First-principles data

Ga5InAs6 [P3m1] / GFN1-xTB (tight binding) / modulus of rigidity (Hill average) 26.97 GPa / Hill-averaged Young's modulus 70.10 GPa / single-crystal elastic constant C11 98.34 GPa / single-crystal elastic constant C12 39.39 GPa / single-crystal elastic constant C13 34.84 GPa / single-crystal elastic constant C33 110.2 GPa
Sn2CaSrO6 [Imm2, orthorhombic] / rigid-ion Morse (force field) / modulus of rigidity (Hill average) 85.01 GPa / Hill-averaged Young's modulus 216.3 GPa / polycrystalline Poisson's ratio ν (Hill average) 0.272 / isotropic aggregate VP 6.774 km/s / aggregate shear-wave velocity VS 3.789 km/s / Debye temperature ΘD from the average sound velocity 535.0 K
rock-salt indium mononitride [Fm-3m, cubic] / PET-MAD-S 1.6 (machine-learned potential) / modulus of rigidity (Hill average) 105.9 GPa / Hill-averaged Young's modulus 267.3 GPa / energy relative to wurtzite 162.6 meV atom⁻¹ / polycrystalline Poisson's ratio ν (Hill average) 0.262 / isotropic aggregate VP 6.220 km/s / aggregate shear-wave velocity VS 3.531 km/s
TiSiO4 [C2] / MACE-MPA-0 (machine-learned potential) / modulus of rigidity (Hill average) 20.28 GPa / Hill-averaged Young's modulus 47.90 GPa / polycrystalline Poisson's ratio ν (Hill average) 0.181 / isotropic aggregate VP 4.977 km/s / aggregate shear-wave velocity VS 3.106 km/s / Debye temperature ΘD from the average sound velocity 385.7 K
GaIn2BiO6 [R3, rhombohedral] / MACE-MPA-0 (machine-learned potential) / modulus of rigidity (Hill average) 51.49 GPa / Hill-averaged Young's modulus 136.6 GPa / single-crystal elastic constant C11 232.4 GPa / single-crystal elastic constant C12 127.0 GPa / single-crystal elastic constant C13 80.14 GPa / single-crystal elastic constant C33 170.0 GPa
CuYOTe [Pmm2, orthorhombic] / GGA-PBEsol / modulus of rigidity (Hill average) 30.70 GPa / Hill-averaged Young's modulus 81.57 GPa / polycrystalline Poisson's ratio ν (Hill average) 0.328 / isotropic aggregate VP 4.458 km/s / aggregate shear-wave velocity VS 2.255 km/s / Debye temperature ΘD from the average sound velocity 275.6 K
Al2RuBiO6 [R3, rhombohedral] / SevenNet-l3i5 (machine-learned potential) / modulus of rigidity (Hill average) 73.28 GPa / Hill-averaged Young's modulus 191.3 GPa / single-crystal elastic constant C11 302.0 GPa / single-crystal elastic constant C12 150.3 GPa / single-crystal elastic constant C13 94.70 GPa / single-crystal elastic constant C33 222.6 GPa
Ti [Im-3m] / SevenNet-l3i5 (machine-learned potential) (remark: doubtful: the cell is unstable against strain in DFT) / modulus of rigidity (Hill average) 7.95 GPa / Hill-averaged Young's modulus 23.25 GPa / single-crystal elastic constant C11 108.8 GPa / single-crystal elastic constant C12 98.29 GPa / single-crystal elastic constant C44 10.49 GPa [experimental value: shear modulus 15.3 GPa (β (bcc), 1273 K, average computed from measured single-crystal constants); Ti (P63/mmc): Young's modulus 115.7 GPa (isotropic)]
In2TeSe [R3m, rhombohedral] / PBE+D3(BJ) / modulus of rigidity (Hill average) 13.32 GPa / Hill-averaged Young's modulus 33.96 GPa / single-crystal elastic constant C11 54.79 GPa / single-crystal elastic constant C12 16.45 GPa / single-crystal elastic constant C13 14.57 GPa / single-crystal elastic constant C33 32.80 GPa
Mo3NbN4 [P-6m2, hexagonal], P-6m2 ordering, 12% unlike pairs / MACE-MPA-0 (machine-learned potential) / modulus of rigidity (Hill average) 186.7 GPa / Hill-averaged Young's modulus 480.9 GPa / maximum zone-centre phonon frequency ω_max of the modelled cell 617.4 cm⁻¹ / energy per atom referenced to the P-3m1 atomic arrangement -1.066 meV atom⁻¹ / polycrystalline Poisson's ratio ν (Hill average) 0.288 / isotropic aggregate VP 8.405 km/s
SnRuSr2O6 [P4/mmm, tetragonal] / MACE-MPA-0 (machine-learned potential) / modulus of rigidity (Hill average) 69.66 GPa / Hill-averaged Young's modulus 181.1 GPa / single-crystal elastic constant C11 237.6 GPa / single-crystal elastic constant C12 113.3 GPa / single-crystal elastic constant C13 99.60 GPa / single-crystal elastic constant C33 256.5 GPa
SnSi9 [R3m, rhombohedral] / GFN1-xTB (tight binding) / modulus of rigidity (Hill average) 38.89 GPa / Hill-averaged Young's modulus 100.2 GPa / single-crystal elastic constant C11 134.2 GPa / single-crystal elastic constant C12 52.38 GPa / single-crystal elastic constant C13 44.68 GPa / single-crystal elastic constant C33 155.5 GPa